DFT results

| Compound | Symmetry | System | Theory | Remark | Result |
|---|---|---|---|---|---|
| FeCo7 | P-6m2 | - | HISS | - | magnetic moment 1.97 μ_B/atom |
| RhZn | - | slab model of the (110) surface, about 10 Å thick | LDA | - | work function φ 5.21 eV |
| MgNiSc | - | slab model of the (001) surface, about 8 Å thick (on the ordered crystal's own axes), with Zn for the outermost Mg | HSE06 | - | density of states within about 0.2 eV of the Fermi energy 0.661 states/eV per atom |
| As<sub>6</sub>MoWY<sub>2</sub> | Pm | - | MS-B86bl | - | volume 30.4 Å3/atom |
| Co<sub>4</sub>Cu<sub>2</sub>Ni | C2/m | - | EAM (force field) | - | aggregate shear-wave velocity V<sub>S</sub> 2.718 km/s; Debye temperature derived from elastic moduli 404.0 K |
| Ti2N | P-31m | - | MACE-MPA-0 (machine-learned potential) | without LO-TO splitting | highest optical phonon frequency at Γ 549 cm^-1 |
| (001) dilead trioxide surface | P2<sub>1</sub>/c | 10.8 Å film | HSE06 | - | VBM depth below vacuum 6.44 eV |
| Ag<sub>2</sub>Cl<sub>6</sub>InNa | R3 | lead substituting for indium (Pb<sub>In</sub>), 1 in 4 | r²SCAN | doubtful | total magnetic moment per cell 0.500 μB; largest local magnetic moment (spin contribution) 0.053 μB |
| Ge<sub>2</sub>Mn<sub>6</sub>P | P-62m | - | GGA-PBEsol | doubtful: it relaxed to a cell whose proportions differ from the given one's by over 8% | volume 11.9 Å3/atom |
| (010) BiCuSnTe<sub>3</sub> surface | P2<sub>1</sub>/m | 8.5 Å film | r²SCAN | - | surface energy σ 0.21 J m-2 |
| CoRuY<sub>2</sub> | - | slab model of the (110) surface, about 7 Å thick | LDA | - | density of states within about 0.2 eV of the Fermi energy 1.459 states/eV per atom; spin polarisation in the vicinity of the Fermi level -44.68 %; largest local magnetic moment (spin contribution) 0.727 μB |
| HfN<sub>5</sub>Zr<sub>4</sub> | I4/mmm | - | LDA | - | density of states within about 0.4 eV of the Fermi energy 0.323 states/eV per atom |
| (001) HfNi<sub>4</sub>P<sub>2</sub> surface | P4<sub>2</sub>/mnm | 3.5 Å film | HSE06 | doubtful | theoretical band-gap energy 0.22 eV |
| Ca<sub>2</sub>O<sub>5</sub>STi<sub>2</sub> | Fmm2 | - | GW (G₀W₀@HSE06) | - | theoretical band-gap energy 4.93 eV |
| As<sub>3</sub>BrHg<sub>2</sub> | C2/c | gallium substituting for mercury (Ga<sub>Hg</sub>), 1 in 12 | r2SCAN+D3(BJ) | doubtful: it includes the strain energy of another functional's geometry | substitutional energy 0.25 eV |
| HfS<sub>2</sub>Se<sub>2</sub>Te<sub>2</sub>Zr<sub>2</sub> | Cm | - | TM | doubtful: it includes the strain energy of another functional's geometry | ΔE<sub>f</sub> -1.31 eV atom⁻¹ |